First-principles data

Calculations on KGe3As3 (Pnma) with r2SCAN+rVV10 yield a density of 4.53 g/cm³, an energy above competing phases of 12 meV/atom and a cohesive energy of 3.43 eV/atom.
With r2SCAN+rVV10, we obtain for Pt11ZrS24 (R-3, No. 148) a density of 7.14 g/cm³, an energy above competing phases of 27 meV/atom and a cohesive energy of 4.59 eV/atom.